First-principles data

The reaction B-O + HBr → B-Br + H-O of one molecule with one B-O bond in borophosphosilicate glass with three B and two P to 14 Si (modelled as Si28B6P4O75) (at one 1.36 Å bond picked as typical, with the attacked B bonded to 3 O, and the leaving O to 1 B and 1 Si at an angle of 137° to the bond, with the molecule beside it, before it reacts) was studied in r2SCAN+rVV10 (remark: the glass is a bond-switching model), where its Bader charge on the attacked B atom equals 2.44 e, its atoms-in-molecules (AIM) net charge of the leaving oxygen equals -1.62 e, its Bader charge of the molecule-derived Br equals -0.20 e and its atoms-in-molecules (AIM) net charge of the transferred hydrogen equals 0.22 e.